Simulation summary

Task: estimate the HSE06 on r2SCAN geometries result for InSb (F-43m) with Zn replacing 6.25% of the In atoms (9.0×10²⁰ cm⁻³) (ordered doping with neutral centers, lattice parameters constrained to undoped r2SCAN+rVV10 values, excluding spin-orbit coupling) (remark: not checked against measurements).
Answer: M_rms·V_cell for dopant scattering of holes (q = 0.68 Å⁻¹, states 0.27 eV from E_v) 37 eV Å³